According to DFT (PBEsol), Pt substituting for Cu (9-fold site) in Sc-Cu-Sn compound Sc3Cu4Sn2 (space group P31m, trigonal) (sublattice concentration 1/12) has a substitutional energy of -1.27 eV.

According to HISS, a 2D sheet of hafnium vanadium tin sulfide (HfV2SnS8) (space group Pm, monoclinic) (2-layer stack) has a largest single-site spin moment (m_max) of 1.113 Bohr magnetons.

According to HSE06 hybrid DFT, CdGePAs (010) (space group Cc, monoclinic) (film 16.5 angstroms in thickness) has an EA of 4.20 eV.

At the rev-vdW-DF2 level, tantalum chromium sulfide (TaCr2S6) (space group P-31m, trigonal) shows a formation enthalpy of -0.88 eV per atom.

According to r2SCAN+D3(BJ), a 2D sheet of Pt3TaTeSe7 (space group Pm, monoclinic) (layer count 1) has a cleavage energy Ecl of 0.42 J/m2.

At the r2SCAN meta-GGA level, Ga substituting for Ge in CrCoGe (space group P63/mmc) (1 in 12) shows an electronic density of states near the Fermi level (within about 0.4 eV) of 0.571 states/eV per atom, a spin polarization P close to the Fermi level of 24.29 %, a net spin magnetization integrated over the cell of 39.8 Bohr magnetons and a largest single-site spin moment (m_max) of 2.878 Bohr magnetons.

According to r2SCAN meta-GGA, As substituting for Se in Zn3SSe2 (space group I-4m2, tetragonal) (sublattice concentration 1/10) has a net spin magnetization integrated over the cell of 1 Bohr magnetons and a largest single-site spin moment (m_max) of 0.258 Bohr magnetons.

At the PBEsol+D3(BJ) level, Bi2Sb2S3Te3 (space group Pm) (remark: doubtful: it includes the strain energy of another functional's geometry) shows a formation enthalpy of -0.24 eV per atom.

According to DFT (PBEsol), Cs4PtO4 (space group I4/m) has a calculated bandgap of 0.00 eV.

According to r2SCAN meta-GGA, a 2D sheet of lead iodide (PbI2) (space group P3m1, trigonal) (layer count 1) has an ionization potential (IP) of 6.61 eV.

At the HSE06 hybrid DFT level, Ni substituting for Co in thorium cobalt antimonide (ThCoSb) (space group F-43m, cubic) (sublattice concentration 1/8) (remark: doubtful: it includes the strain energy of another functional's geometry) shows a substitutional energy of -0.49 eV.

According to MACE-MPA-0 (machine-learned potential), B substituting for Si in Cs2SiF6 (space group Fm-3m) (1 in 4) has a substitutional energy of 6.04 eV.

According to DFT (PBEsol), P substituting for Se in molybdenum copper selenide (MoCu3Se4) (space group P-43m, cubic) (sublattice concentration 1/16) has a substitutional energy of -0.18 eV.

At the r2SCAN meta-GGA level, titanium niobium silicide (Ti3NbSi2) (space group Fmm2, orthorhombic) shows a density of 5.184 g/cm^3, a mean nearest-neighbour distance of 2.581 angstrom, an a-axis lattice constant of 4.975 angstrom, a length of lattice vector b of 8.666 angstrom, a cell parameter along the c axis of 8.697 angstrom and an avg. distance from Ti to its 15 NNs of 2.990 angstrom.

At the HSE06 hybrid DFT level, ordered Rb0.5Li0.5Br (100) (space group Immm, orthorhombic) (film 10.7 angstroms in thickness) shows a γ_surf of 0.21 J/m2.

According to HSE06 hybrid DFT, Cd2P3I (010) (space group C2/c, monoclinic) (film 4.6 angstroms in thickness) has a mean nearest-neighbour distance of 2.388 angstrom, a slab thickness d between the centres of the outermost atoms of 4.165 angstrom and a min. internuclear distance of 2.179 angstrom.

At the HSE06 hybrid DFT level, the (11-20) facet of Sr-Ag-Bi compound SrAgBi (space group P6_3mc, hexagonal) (film 4.9 angstroms in thickness) shows a calculated smallest direct gap of 0.618 eV.

According to r2SCAN meta-GGA, Y substituting for In in blue gold (AuIn2) (sublattice concentration 1/16) has an electronic density of states near the Fermi level (within about 0.4 eV) of 0.339 states/eV per atom.

At the DFT (PBEsol) level, iron silicide (Fe3Si4) (space group C2/m, monoclinic) shows a bulk elastic modulus of 185 GPa.

At the r2SCAN+rVV10 level, the (010) facet of lanthanum silver silicide (La2AgSi) (space group P2_1/m, monoclinic) (film 4.4 angstroms in thickness) shows an electron work function of 2.63 eV.

According to r2SCAN meta-GGA, a neutral F-site vacancy (next to 2 Mn) in MgMn2P2O8F2 (space group P1, triclinic) (calculated in a cell of 30 atoms) (remark: doubtful: the cell isn't fully relaxed) has a net spin magnetization integrated over the cell of 17 Bohr magnetons and a largest single-site spin moment (m_max) of 4.175 Bohr magnetons.

At the DFT (PBEsol) level, As substituting for S (next to 5 Gd) in gadolinium disulfide (GdS2) (space group P2_1/c, monoclinic) (sublattice concentration 1/16) shows a calculated energy separation between the highest filled and lowest empty states of 0.000 eV.

At the DFT-LDA level, a (001)-oriented film of Pt-Ni compound Pt5Ni4 (≈8-Å-thick layer, film plane {210} in the underlying cubic frame, outermost Ni exchanged for Au) shows a magnetization M of 0.24 μ_B/atom.

At the vdW-DF2 level, CuGeAsSe (space group R3m, rhombohedral) (remark: doubtful: it includes the strain energy of another functional's geometry) shows a formation enthalpy of -0.01 eV per atom.